Computed values

Formula; Symmetry; System; Method; Remark; Result; experiment
ordered InSb₀.₇₅P₀.₂₅; No. 215; -; PBE; -; lattice parameter along the a axis 6.471 Å; -
InGa2Al2P5; Imm2; -; PBEsol; -; "longitudinal sound velocity v_l (polycrystalline) 6.247 km/s; isotropic aggregate V_S 3.516 km/s; Debye temperature Θ_D from the average sound velocity 420.7 K"; -
TaVTe₄; No. 10; ultrathin sheet, 2 layers; PBE+D3(BJ); -; energy of cleavage 0.62 J/m²; -
(100)-oriented ordered MgSe₀.₄Te₀.₆ surface; No. 12; 9.2 Å film; PBEsol; doubtful: it includes the strain energy of another functional's geometry; specific surface energy 0.57 J/m²; -
SiGe; C2/c; (110) surface, 9.9 Å film, hydrogen-capped; AM05; -; IP 4.61 eV; -
cubic perovskite TiBaO₃; -; -; PBE; -; "Voigt–Reuss–Hill shear modulus 105.7 GPa; polycrystalline Young's modulus (Hill) 260.4 GPa; C11 280.4 GPa; C12 103.1 GPa; C44 118.8 GPa; ν_VRH 0.232"; "Young's modulus 120 GPa (cubic, ceramic, above Tc), C11 214 GPa (cubic), C12 140 GPa (cubic), C44 108 GPa (cubic, single crystal, paraelectric phase); TiBaO3 (P4mm): shear modulus 37 GPa (298 K); TiBaO3 (tetragonal, P4mm): Poisson's ratio 0.332 (polycrystal, 293 K)"
SiO2; I-4; (110) surface, 12.5 Å film; PBE0@PBE; -; theoretical VBM–CBM gap 6.32 eV; bulk SiO2 (amorphous, fused silica): band gap 9.0 eV (298 K)
WPb2; P6222; -; EAM (force field); doubtful: it relaxed to a cell whose proportions differ from the given one's by over 8%; V/N 25.9 Å3/atom; -
In₄AgNi; No. 97; -; SevenNet-0 (machine-learned potential); -; ΔE_mix vs. I4/mcm AgIn₂ and I4/mcm NiIn₂ 53.89 meV per atom; -
AgFeAs; P4/nmm; Mn substituting for Fe, 12.5% Mn; PBEsol; doubtful; "N(E) within ~0.4 eV of E_F 0.561 states/eV per atom; spin polarisation near the Fermi level -22.34 %; total magnetic moment per cell 2.346 μB; highest spin moment of any atom 1.913 μB"; -
MoWS₂Se₂; No. 8; neutral missing W atom (V_W), 36-atom cell, from the pure elements; PBE; doubtful: it includes the strain energy of another functional's geometry; E_f 5.75 eV; -
LuOs2Si2; I4/mmm; (100) surface, 6.2 Å film; PBEsol; -; theoretical VBM–CBM gap 0.00 eV; -